DFT results

Within PET-MAD-S 1.6 (machine-learned potential), Ag2CuSiS2Se2 [C2] is found to have a lowest optical phonon at the zone centre (negative if imaginary) of 43.03 cm⁻¹.

Within r²SCAN, SnNi3S4 [P-43m] is found to have a lowest optical phonon at the zone centre (negative if imaginary) of 95.46 cm⁻¹.